Computed values

MoI3 [Pmmn, #59], neutral Mo on the I site (site 2 of 4), 32-atom simulation cell | DD-r2SCANH | calculated largest gap near E_F 1.714 eV | calculated highest occupied to lowest unoccupied eigenvalue gap 1.714 eV | M_tot per cell 1 Bohr magnetons | largest on-site spin moment 2.346 Bohr magnetons
AlB2-type YB2 | HSEsol | density of states N(E) averaged over approximately E_F ± 0.4 eV 0.239 states/eV per atom
ordered Hf0.75Ti0.25P [P3m1, #156] | SevenNet-0 (machine-learned potential) | elastic constant C44 92.39 GPa | ν (Hill average) 0.303 | polycrystalline P-wave velocity 4.884 km/s | shear sound speed (polycrystalline) 2.595 km/s | Debye temperature from elastic constants 332.6 K
cubic UN | MS-B86bl | net magnetization 0.6 μB per atom
Zr4NbC5 [R-3m, #166], neutral Zr vacancy (site 1 of 2), 30-atom simulation cell | SG4 | density of states N(E) averaged over approximately E_F ± 0.4 eV 0.259 states/eV per atom
InP(001) [P42/mnm, #136], slab thickness = 14.6 Å | HSE06 hybrid DFT | calculated band gap 1.5 eV [observed: bulk InP (zinc blende, F-43m): band gap = 1.34 eV (300 K)]
LaTi3O7 [P21/m, #11], S replacing O (site 5 of 7), site fraction 1/28 | WC (remark: doubtful: the average over energy may be far from the value at the Fermi level itself, and can even change the other way) | density of states N(E) averaged over approximately E_F ± 0.4 eV 0.316 states/eV per atom
V3Ir [Fm-3m], neutral V vacancy (next to 8 V), 32-atom cell, V-rich | DFT (PBEsol) | E_f 1.9 eV